Calculated properties

| crystal | symmetry | method | remark | result |
|---|---|---|---|---|
| MnSn2Cl6 | P42/mnm | r2SCAN+U+rVV10 | - | average Bader volume of Mn 11.5 Å³; average Bader volume of Sn 22.4 Å³; average Bader volume of Cl 32.6 Å³ |
| Na2CeSnCl8 | P2/m, no. 10 | r2SCAN+rVV10 | - | formation energy -1.9 eV/atom |
| TbAgTe2 | P-421m, no. 113 | GW (G0W0@r2SCAN) | 4f levels left out | calculated direct gap Eg^dir 1.73 eV; QP weight at the VBM 0.78; Z_CBM 0.79; calculated band gap with SOC 1.60 eV; calculated direct band gap with SOC 1.65 eV |
| Mg3Fe2O5 | P-1 | r2SCAN+U | - | average Bader volume of Mg 4.5 Å³; average Bader volume of Fe 9.1 Å³; average Bader volume of O 13.0 Å³ |
| CrO(PO4) | Cc, no. 9 | r2SCAN+U | - | atomic volume 13 Å^3/atom |
| Tl2(SH)Cl | P21/m | r2SCAN+rVV10 | - | S quadrupolar coupling magnitude 26.7 MHz; frequency of the uppermost S NQR line 13.3 MHz; electric field gradient (EFG) Vzz at chlorine nuclei 1.97 ×10²¹ V/m²; Cl quadrupolar asymmetry parameter ηQ 0.21; Cl quadrupolar coupling magnitude 3.89 MHz; frequency of the uppermost Cl NQR line 1.96 MHz |
| LaPd6Sb3 | P1, no. 1 | r²SCAN | - | 5d orbital population per La atom (occupied states) 2.0; centre of gravity of the occupied La 5d states with respect to the Fermi energy -3.06 eV; 4f orbital population per La atom (occupied states) 0.2; centre of gravity of the occupied La 4f states with respect to the Fermi energy -2.38 eV; 4d orbital population per Pd atom (occupied states) 9.4; centre of gravity of the occupied Pd 4d states with respect to the Fermi energy -3.15 eV |
| TiV6W5 | Immm, no. 71 | r²SCAN | - | formation energy -0.1 eV/atom |
| La2AuGa | P4/mmm, no. 123 | r²SCAN | - | total DOS at the Fermi energy calculated with SOC 0.74 per eV per atom |
| Sr2AgZn3 | Fmmm, no. 69 | r²SCAN | - | CIELAB lightness L* 85; a* 1; CIE b* -2; chroma in the CIE L*a*b* colour space 2 |
| Y6RuSn2 | P-62m, no. 189 | r²SCAN | - | ρλ along the worst axis 75.4 ×10⁻¹⁶ Ω m²; transport spin polarization 4 % |
| ordered Ba0.5Sr0.5Zn2 | Immm, no. 71 | r²SCAN | - | 5p orbital population per Ba atom (occupied states) 6.0; centre of gravity of the occupied Ba 5p states with respect to the Fermi energy -13.85 eV; 3d orbital population per Zn atom (occupied states) 10; centre of gravity of the occupied Zn 3d states with respect to the Fermi energy -7.36 eV |
| tunisite (NaCa2Al4(CO3)4(OH)8Cl) | - | r2SCAN+rVV10 | - | H–O nearest-neighbor distance 0.97 Å; C–O nearest-neighbor distance 1.27 Å; Al–O nearest-neighbor distance 1.85 Å; H–Cl nearest-neighbor distance 2.16 Å; Ca–O nearest-neighbor distance 2.33 Å; Na–O nearest-neighbor distance 2.40 Å |
| YCoC2 | Amm2, no. 38 | r²SCAN | - | bulk modulus 179 GPa |
| Ba2MgSb2 | Cmc21, no. 36 | r2SCAN+rVV10 | - | elastic stiffness C44 15.3 GPa; elastic stiffness C55 25.6 GPa; elastic stiffness C66 27.0 GPa |
| ordered NiGa0.5Al1.5 | P-4m2, no. 115 | r²SCAN | - | ρλ along the worst axis 9.25 ×10⁻¹⁶ Ω m² |
| SrGaBrCl2 | P21/m, no. 11 | HSE | - | calculated direct gap Eg^dir 4.50 eV; calculated band gap with SOC 4.23 eV |
| TiV3O9 | Cc | r2SCAN+U | - | K/μ 1.43; longitudinal wave velocity 5.30 km s⁻¹; transverse speed of sound 3.19 km s⁻¹; vm 3.53 km s⁻¹; Debye temperature 422 K; minimal lattice thermal conductivity (k_min) 1.0 W m⁻¹ K⁻¹ |
| Ti2NbCo9 | R-3m, no. 166 | r²SCAN | - | atomic volume 12 Å^3/atom |
| K2RuO4 | Pnma, no. 62 | HSE | - | magnitude of the largest Ru magnetic moment within atomic spheres 0.82 Bohr magnetons; magnitude of the largest O magnetic moment within atomic spheres 0.18 Bohr magnetons |
| C6H8Mn3O10P2 | P21/c | r2SCAN+rVV10 | - | average Bader volume of Mn 11.3 Å³; average Bader volume of H 6.5 Å³; average Bader volume of C 8.1 Å³; average Bader volume of P 3.5 Å³; average Bader volume of O 16.4 Å³ |
| BaMg4Mn6O15 | Im-3m, no. 229 | r2SCAN+U | - | average Bader volume of Ba 25.9 Å³; average Bader volume of Mg 4.5 Å³; average Bader volume of Mn 7.2 Å³; average Bader volume of O 13.1 Å³ |
| Ba3Ge2Bi2 | Immm | r2SCAN+rVV10 | - | total DOS at the Fermi energy calculated with SOC 0.44 per eV per atom |
| Fr3PtH5 | P4/mbm | r2SCAN+rVV10 | - | atomic volume 23 Å^3/atom |